{"formula": "CaInClBr2", "sg": "#63", "case": "neutral V_Cl, 30 atoms/cell", "xc": "HSE06 hybrid DFT", "theoretical widest gap near the Fermi level [eV]": 2.128, "theoretical gap between filled and empty levels [eV]": 1.029, "net spin moment of the cell [μB]": 1, "largest spin moment on one atom [μB]": 0.150}
{"formula": "Ca2MgO3", "sg": "P-3m1", "case": "Cu substituting for Mg, 1 in 4", "xc": "HSE06 hybrid DFT", "theoretical gap between filled and empty levels [eV]": 2.680, "net spin moment of the cell [μB]": 1, "largest spin moment on one atom [μB]": 0.759}
{"formula": "Pt5PbSi", "sg": "#123", "case": "neutral V_Pt (11-fold site), 28-site supercell, all Δμ = 0 relative to the elemental phases", "xc": "DFT (PBEsol)", "formation energy [eV]": 1.20}
{"formula": "YHfCo4", "sg": "#216", "case": "Lu_Y, sublattice concentration 1/4", "xc": "rVV10", "density of states within about 0.4 eV of the Fermi level [states/eV per atom]": 1.251, "spin polarisation near the Fermi level [%]": -39.56, "net spin moment of the cell [μB]": 11.76, "largest spin moment on one atom [μB]": 0.892}
{"formula": "ZrTi3Au4", "sg": "P4mm", "case": "Nb substituting for Zr, 1 in 4", "xc": "r2SCAN meta-GGA", "density of states within about 0.4 eV of the Fermi level [states/eV per atom]": 0.540}
{"formula": "NaScAs2O7", "sg": "#5", "case": "neutral V_As, 33 atoms/cell", "xc": "DFT (PBEsol)", "net spin moment of the cell [μB]": 1, "largest spin moment on one atom [μB]": 0.351}
{"formula": "TiW3", "sg": "Fm-3m", "case": "neutral Ti vacancy, 32-atom cell, W-rich", "xc": "r2SCAN meta-GGA", "formation energy [eV]": 3.55}
{"formula": "Rb2ZrBr6", "sg": "#225", "xc": "DFT (PBEsol)", "bulk modulus [GPa]": 13}
{"formula": "CaPbSn2O6", "sg": "#38", "case": "Sc_Ca, 16.7% Sc doping", "xc": "DFT-LDA", "theoretical widest gap near the Fermi level [eV]": 1.420, "theoretical gap between filled and empty levels [eV]": 0.000}
{"formula": "Ni8Au", "sg": "#139", "xc": "EAM (force field)", "elastic constant C44 [GPa]": 102.0, "Poisson's ratio (Hill average)": 0.317}
{"formula": "Ta2WVS8", "sg": "#25", "xc": "HSE06+D3(BJ)", "theoretical band gap [eV]": 0.00}
{"formula": "ScZrRu2", "sg": "#225", "xc": "r2SCAN-L", "theoretical band gap [eV]": 0.00}
{"formula": "Rb2CdSbH", "sg": "#11", "case": "(010)-oriented surface, 7.1 Å thick film", "xc": "r2SCAN meta-GGA", "ionization potential [eV]": 2.91}
{"formula": "BaZnGa", "sg": "#62", "case": "(010)-oriented surface, 7.3 Å thick film", "xc": "vdW-DF2", "work function [eV]": 3.21}
{"formula": "HfAlC2", "sg": "P4/mmm", "case": "(110) surface, 6.8 Å film", "xc": "MGGAC", "work function [eV]": 4.58}
{"formula": "K2Li2SnTe4", "sg": "#42", "xc": "MACE-MPA-0+D3(BJ) (machine-learned potential)", "lowest optical phonon at the zone centre (negative if imaginary) [cm⁻¹]": 46.10}